Computed values

r²SCAN+rVV10 shifted to the HSE06 gap predicts that orthorhombic PbNa2TeSe in Cmcm, No. 63 has a theoretical absorption onset relative to the band gap of 0.60 eV, a direct absorption onset at α = 10 μm⁻¹ of 2.15 eV, a direct absorption coefficient at 589 nm of 8.7 per μm and a maximum theoretical PV efficiency for a 0.5-micrometer-thick absorber (direct absorption only) of 16.6 %. r²SCAN+U predicts that johannsenite (MnCaSi2O6) has an electron effective mass of 0.45 mₑ. r2SCAN meta-GGA gives tetragonal InCoLa2 in P4/mmm, No. 123 a nearest-neighbour bond length d(La–Co) of 3.13 Å and a nearest-neighbour bond length d(La–In) of 3.44 Å. r2SCAN meta-GGA gives monoclinic ordered LaMg1.5Zn0.5Ni in Cm, No. 8 an incompressibility of 58 GPa. HSE06 hybrid DFT gives δ-MgB2H8 a theoretical band gap Eg of 6.7 eV. r2SCAN meta-GGA predicts that cubic Sn2Mg6N in Fm-3m, No. 225 has a density of electronic states at εF of 0.36 per eV per atom. r2SCAN meta-GGA gives Sc6Ru7Al16 in Fm-3m a heat of formation of -0.7 eV/atom. r²SCAN+rVV10 shifted to the HSE06 gap gives triclinic C26H32N2O8 in P-1, No. 2 an index of refraction at 589 nm along a principal axis tilted 36° from b of 1.62, an index of refraction at 589 nm along a principal axis tilted 32° from a of 1.69 and a refractive index (589 nm, 51° from c) of 1.79. HSE06 hybrid DFT gives triclinic C11H8Cl2N2OS in P-1, No. 2 a theoretical minimum direct band gap of 4.47 eV and a theoretical band gap in the presence of spin-orbit coupling of 4.47 eV. r2SCAN meta-GGA predicts that orthorhombic ScCaGe2 in Amm2, No. 38 has a n(Sc 3d) per atom summed over filled states of 1.8, a band center ε_3d − EF of occupied Sc states of -1.57 eV, a n(Ge 4s) per atom summed over filled states of 1.5, a band center ε_4s − EF of occupied Ge states of -8.72 eV, a n(Ge 4p) per atom summed over filled states of 3.3 and a band center ε_4p − EF of occupied Ge states of -2.75 eV. r2SCAN meta-GGA predicts that orthorhombic AuPdRhY in Pmmm, No. 47 (remark: metallic, and in good metals electrons carry most of the heat) has a Pugh's ratio B/G of 2.39, a vl of 4.40 km/s, a transverse elastic wave velocity vt of 2.28 km/s, an average sound velocity of 2.55 km/s, a characteristic Debye temperature Θ of 293 K and a minimum phonon thermal conductivity of 0.74 W m⁻¹ K⁻¹. HSE06 hybrid DFT predicts that monoclinic NiSbO2I in P2_1/m, No. 11 has a theoretical band gap Eg of 2.1 eV. r2SCAN meta-GGA gives TiCuAuIn in F-43m a λ_dip (reflectance) of 510 nm and a reflectance at the dip minimum of 38 %. r2SCAN meta-GGA gives LaNi2AsP in P4/nmm a heat of formation of -1.0 eV/atom. r²SCAN+rVV10 gives orthorhombic SnZrSe3S in Pmn2_1, No. 31 a heat of formation of -1.0 eV/atom. r2SCAN meta-GGA predicts that hexagonal In6Ca2RaO12 in P-6, No. 174 has a density of states effective mass for electrons of 0.26 mₑ, a 300 K effective density of conduction-band states NC of 3.3e+18 per cm³, an energy distance from the lowest conduction band to the next of 1.59 eV, an effective mass of holes of 6.1 mₑ, a DOS effective mass m*_DOS (holes) of 16 mₑ and an effective density of states in the valence band at 300 K of 1.6e+21 per cm³.